Simulation summary

the reaction Mo(N(CH3)2)2(NH)* → Mo(N(CH3)2)(NH)* + N(CH3)2* on Mo/N-terminated β-Mo2N(001) was studied in rev-vdW-DF2 (remark: this method missed its lab check; only an estimate, as no saddle converged), where its intrinsic activation energy of the surface step, from the adsorbed reactant equals 0.51 eV. One He atom in hydrogenated amorphous silicon carbon nitride (SiCN:H) with 39 at.% H (model composition Si₃₆N₂₂C₂₈H₅₄) (at the transition state in the bottleneck of one simulation cell, centered 1.88 Å from the nearest atom of the unperturbed glass, shortest contact He···H 2.17 Å) was studied in r2SCAN+rVV10 (remark: the glass is a bond-switching model), where its Bader charge on He equals -0.02 e, its largest single-atom displacement of the glass network equals 0.41 angstrom and its glass deformation energy E_def equals 0.03 eV. the gas-phase reaction ZnMe(OiPr) → ZnHMe + Me2CO was studied in ωB97M(2)//PBE0-D3(BJ) (remark: not checked against measurements), where its Δ‡H at 298 K (one step) equals 137.3 kJ/mol. a two-atom system of uncharged S and V in free space (energetically lowest electronic state obtained) was studied in scalar-relativistic r2SCAN, where its HOMO level at 0.5 Å separation equals -4.02 eV, its HOMO level at 0.6 Å separation equals -5.19 eV, its HOMO level at 0.7 Å separation equals -5.02 eV, its HOMO level at 0.8 Å separation equals -4.77 eV, its HOMO level at 0.9 Å separation equals -4.58 eV and its HOMO level at 1 Å separation equals -4.12 eV. the reaction Rh(MeCp)(chd)* + O* → Rh(cyclo[CH2CHCHCHCHCH])(MeCp)* + OH* on Rh(211) (chd: 1,3-cyclohexadiene) was studied in optB88-vdW//rev-vdW-DF2 (remark: the same calculation in rev-vdW-DF2 missed its lab check), where its Ea relative to separately adsorbed reactants equals 1.09 eV. O vacancy in amorphous In–Ga–Zn–O with a cation ratio In:Ga:Zn of 5:1:6 (number of atoms: 162, sample index: 6) was studied in HSE06 (relaxed in HSE06) (remark: a learned potential made the glass; not checked against measurements), where its long-range diffusion barrier relative to the most stable site, q = +2 equals 0.98 eV. the gas-phase dissociative electron attachment e⁻ + Ir(CO)(CNMe) → Ir(CO)⁻ + CNMe (CNMe: methyl isocyanide) was studied in ωB97M-V//ωB97X-D3(BJ) (remark: not checked against measurements; unsure, as CCSD(T) disagrees; includes a large, rough spin-orbit shift), where its 0 K thermochemical limit for the reaction equals 1.38 eV. the gas-phase reaction ZrCl3(NMe2) → ZrCl2(NMe2) + Cl was studied in CCSD(T)//PBE0-D3(BJ) (remark: not checked against measurements), where its bond-breaking enthalpy at 298 K equals 481.4 kJ/mol. Within DFT-HSE06, interstitial Na diffusion in beta-Ga₂O₃ (space group No. 12) (path: the lowest for long-range travel along one line, charge +1) (remark: not checked against measurements) is found to have a migration energy ΔEm of 0.38 eV, a migration volume (positive if pressure raises the barrier) of 1.2 Å3, a dE_m/dε for in-plane biaxial strain, (001) plane (ε > 0 in tension) of -9 meV/% and a strain derivative of the migration barrier for uniaxial stress along [100] (tensile strain positive) of -32 meV/%. the gas-phase dissociative ionization e⁻ + InMe2(iPr) → InMe(iPr)⁺ + CH3 + 2 e⁻ was studied in r2SCAN-D4//ωB97X-D3(BJ) (remark: not checked against measurements), where its 0 K thermochemical limit for the reaction equals 8.11 eV. the Ru(CO)₃/Ru(0001) adsorption system was studied in optB88-vdW//rev-vdW-DF2 (remark: the same calculation in rev-vdW-DF2 missed its lab check), where its formation energy w.r.t. Ru(s) + CH₄(g) + H₂O(g) + H₂(g) equals 3.43 eV. Within DLPNO-CCSD(T)/CBS//B3LYP-D4 plus ωB97M-V/SMD solvation, the splitting by OH⁻ dissolved in water of the Si-Si bond between adjacent SiH₂ units of the ring SiH₂(SiH₂)₃ (a cluster standing in for amorphous silicon) (explicit solvation by 3 extra waters, 1 molar etchant, direct channel, not via an adduct) (remark: this method missed its lab check; the change with temperature is unreliable) is found to have a log10 of the per-bond transition state theory rate in s⁻¹ at 80 °C in 1 M etchant of 2.9. the product complex of the gas-phase ligand exchange Cu(P(CH3)3)(acac) + AlH3 → CuH(P(CH3)3) + AlH2(acac) (singlet; acac: acetylacetonate) was studied in PW6B95-D3(BJ)//ωB97X-D3(BJ) (remark: not checked against measurements), where its relative enthalpy at 298 K (vs. separated reactants) equals -215.0 kJ/mol. a freestanding anatase (I41/amd) TiO₂ (112) slab with 2 cation layers (clean surface) was studied in r2SCAN+rVV10 (remark: not checked against measurements; the film left that phase as it relaxed, and what it became depends on the search), where its half the slab's total excess 2D stress along the 5.34 Å lattice vector (tensile positive) equals -0.96 N/m, its excess in-plane normal force per unit width per face perpendicular to the 5.34 Å cell edge (positive in tension) equals -1.07 N/m and its magnitude of the shear component of the excess stress per face along the 5.34 Å axis equals 0.00 N/m. gaseous CuEt was studied in ωB97M-V//PBE0-D3(BJ), where its ground-state 2S+1 equals 1. Within PBE0-D3(BJ)//ωB97X-D3(BJ), dissociative electron ionisation of an isolated WHCl₃ molecule into WHCl₂⁺, atomic chlorine and 2 outgoing electrons (remark: not checked against measurements) is found to have a 0 K thermochemical limit for the reaction of 12.41 eV. An I atom (bonded to Si; one of 3 alike) of intact adsorbed SiI4 on clean NiAl(110) (at a coverage of 1.08/nm²) was studied in PBEsol ΔSCF on r2SCAN+rVV10 geometries (remark: its lab check passed, but had no case like this; at best metastable, as a reacted form is lower), where its I 3d5/2 BE (vs. EF, one-point calibration to experiment) equals 619.95 eV. An In atom (bonded to 6 O at 2.05 to 2.26 Å) in amorphous 1:2:1 indium-gallium-zinc oxide (melt-quench model no. 1, without defects) was studied in LAK on r2SCAN geometries (remark: such values missed their lab check, which had only other elements; a learned potential made the glass), where its ¹¹⁵In C_Q equals -205 MHz. Within harmonic transition-state theory on r2SCAN+rVV10//rev-vdW-DF2, the reaction Ru(tmm)(CO)2* → Ru(CO)2* + tmm* on Ru/Si-terminated CsCl-type RuSi(110) (tmm: trimethylenemethane) (remark: the same calculation in rev-vdW-DF2 missed its lab check on barriers; close to its periodic image, so may depend on the cell's size) is found to have a lg(k_fwd/s⁻¹) at 200 °C of -1.1, a lg(k_fwd/s⁻¹) at 300 °C of 1.4, a lg(k_fwd/s⁻¹) at 400 °C of 3.2 and a log10 of the reverse reaction rate per site in s⁻¹ at unit coverages and 300 °C of 2.2. gaseous AlF2Cl (name: chlorodifluoroaluminium) was studied in ωB97X-D3(BJ), where its harmonic normal-mode frequency no. 1 of 6 counted from the lowest equals 185 cm⁻¹, its harmonic normal-mode frequency no. 2 of 6 counted from the lowest equals 234 cm⁻¹, its harmonic normal-mode frequency no. 3 of 6 counted from the lowest equals 265 cm⁻¹, its harmonic normal-mode frequency no. 4 of 6 counted from the lowest equals 517 cm⁻¹, its harmonic normal-mode frequency no. 5 of 6 counted from the lowest equals 831 cm⁻¹ and its harmonic normal-mode frequency no. 6 of 6 counted from the lowest equals 946 cm⁻¹. Si₃Ge:In (P-4m2, [In] = 3.8×10²⁰ cm⁻³, 1.04% of Si sites) (ordered alloy, periodic array of neutral dopants, site beside 2 Si and 2 Ge, at the undoped r2SCAN lattice, site symmetry mm2, no spin-orbit coupling) was studied in TASK on r2SCAN geometries (remark: not checked against measurements; another form is close in energy, and other methods may prefer it), where its VBM energy of the doped crystal relative to the pristine VBM, after alignment at the host cores equals 0.132 eV, its unfolded spectral weight of the valence band maximum equals 85 %, its atom-projected weight of In at the valence band edge EV equals 5.4 %, its doping-induced conduction band edge shift (aligned at the host cores) equals 0.023 eV, its unfolded spectral weight of the conduction band minimum equals 98 % and its In share of the CB edge equals 0.4 %. RuO4 adsorbed on a full inhibitor layer of methanesulfonic acid (bound by MeSO3H + OH* → CH3SO3* + H2O; 3.4 per nm²), less one molecule per cell, on amorphous SiO2 with 4.1 OH per nm² (1.45 nm² cell) was studied in transition-state theory on ωB97M-V//r2SCAN+rVV10 (remark: not checked against measurements; one patch of a glass that a learned potential made; the slab has a lower form; with estimated vibrations), where its Ea(molecular desorption, 250 °C) in the Arrhenius rate law equals 0.47 eV, its decadic logarithm of the molecular desorption rate constant in s⁻¹ at 150 °C equals 9.8, its decadic logarithm of the molecular desorption rate constant in s⁻¹ at 250 °C equals 10.9 and its decadic logarithm of the molecular desorption rate constant in s⁻¹ at 350 °C equals 11.6. Si-O bond breaking by acid hydrolysis (H₃O⁺, aqueous) in the SiF₃-OSi(OH)F₂ cluster model of SiO₂ (3 additional explicit H₂O, etchant at 1 mol L⁻¹, alternative pathway (associative) rather than the lowest found) was studied in ωB97M-V/C-PCM//B3LYP-D4 (remark: this method missed its lab check; probably too high, as the hydronium must stay beside the bond), where its Gibbs free energy barrier at 25 °C (largest rise from the reactants or any preceding minimum) equals 105.8 kJ/mol. Within transition-state theory on r2SCAN+rVV10, the reaction O-H* + Ru(EtCp)2 → O-Ru(EtCp)* + EtCpH (Ru(EtCp)2 = bis(ethylcyclopentadienyl)ruthenium) on amorphous InGaZnO₄ with 6.9 OH per 100 Å² of surface (10 Pa gas pressure, 1.16 nm² cell) (remark: this method missed its lab check on sticking probabilities; crowded by its periodic images; one patch of a glass that a learned potential made; the slab has a lower form) is found to have an Arrhenius activation energy of the surface reaction starting from the adsorbed state at 250 °C of 1.87 eV, a log10(ν / s⁻¹) of the reaction out of the adsorbed state at 250 °C of 12.3 and a log10 of the forward rate constant from the adsorbed state (s⁻¹) at 250 °C of -5.7. An inhibitor layer of (dimethylamino)trimethylsilane (bound by SiMe3(NMe2) → SiC5H14N* + ½ H2) on clean Cu(111) (1.48 nm² surface unit cell, packing density 0.7 molecules/nm²) was studied in r2SCAN+rVV10 (remark: this layer may not form), where its van der Waals surface coverage equals 0.28, its largest gap diameter equals 7.3 angstrom and its mean molecular height above the surface, measured to the topmost atom equals 5.9 angstrom. Within rev-vdW-DF2//r2SCAN+rVV10, the removal of one surface atom as SiH(g) on initially bare Si(100), with buckled dimers (p(2×2)), after adsorbing 1.7 H per nm² (1.18 nm² cell) (remark: not checked against measurements; an upper bound) is found to have a removal energy at the easiest site found, with any ligands taken from the surface of 6.32 eV. Within LAK on r2SCAN geometries, an O atom (of a hydroxyl; neighbours Zn at 1.96 Å (which has 4 O), Zn at 2.01 Å (4 O), In at 2.36 Å (5 O); H at 0.980 Å; 0.98 Å from the defect) at interstitial H (charge +1; as a hydroxyl; nearest metals Zn at 2.3 Å, Zn at 2.4 Å, Zn at 2.5 Å, Zn at 2.6 Å and In at 2.7 Å) in amorphous 1:1:4 indium-gallium-zinc oxide (remark: such values missed their lab check; a learned potential made the glass) is found to have a NQCC C_Q for ¹⁷O of -5.55 MHz and an EFG tensor asymmetry of 0.12. the transition state for diffusion of H into the Co/Si-terminated CoSi(100) surface (the most weakly bound atom of an adsorbed layer of 10.3 H atoms/nm² (8 per cell), with the others left on the surface, between its most stable site up to 2.15 Å deep and that 2.15 to 4.3 Å deep) was studied in rev-vdW-DF2, where its height of the hydrogen atom over the uppermost atoms of the pristine surface equals -2.76 angstrom, its nearest-neighbor H–Co distance equals 1.48 angstrom, its nearest-neighbor H–Si distance equals 1.66 angstrom, its distance from H to its nearest H neighbor in the adlayer equals 5.00 angstrom and its Bader charge on H equals -0.43 e. A surface Ru atom (bonded to H, 6 Al and 4 Ru, and to 2 B of the adsorbate; 0.2 Å above the adsorbate-free surface's top heavy atom) beside reacted B2H6 (split into B2H4 (on Ru) and 2 × H (on Ru)) on clean RuAl(110) (at a coverage of 1.00/nm²) was studied in RPBE ΔSCF on r2SCAN+rVV10 geometries (remark: its lab check passed, but had no case like this; other products may be lower), where its Ru 3d5/2 core-level shift with respect to the substrate line equals 0.60 eV. Within DFT-r2SCAN, an In atom (bonded to 6 O; 3.15 Å from the defect) at interstitial H (charge +1; as a hydroxyl; nearest metals In at 2.5 Å, In at 2.7 Å, Zn at 2.7 Å, In at 2.9 Å and In at 3.1 Å) in amorphous 10:1:1 indium-gallium-zinc oxide (remark: not checked against measurements; a learned potential made the glass; without the cell's charged background, about 0.2 eV higher per unit of positive charge; with the core hole its sign may differ) is found to have an In 1s XPS binding energy shift (initial-state approximation) referenced to the mean of all In sites in the defect-free film of -0.01 eV and an initial-state In 1s core-level shift (CLS) from the same atom's binding energy in the pristine structure of 0.05 eV. the gas-phase dissociative electron attachment e⁻ + Hf(vinyl)Cl3 → Hf(vinyl)Cl2 + Cl⁻ was studied in CCSD(T)//ωB97X-D3(BJ) (remark: not checked against measurements), where its 0 K thermochemical limit for the reaction equals 1.71 eV. Within ωB97X-D3(BJ), gaseous SiH3 (name: silyl radical) is found to have a harmonic normal-mode frequency no. 1 of 6 counted from the lowest of 789 cm⁻¹, a harmonic normal-mode frequency no. 2 of 6 counted from the lowest of 944 cm⁻¹, a harmonic normal-mode frequency no. 3 of 6 counted from the lowest of 945 cm⁻¹, a harmonic normal-mode frequency no. 4 of 6 counted from the lowest of 2228 cm⁻¹, a harmonic normal-mode frequency no. 5 of 6 counted from the lowest of 2258 cm⁻¹ and a harmonic normal-mode frequency no. 6 of 6 counted from the lowest of 2258 cm⁻¹.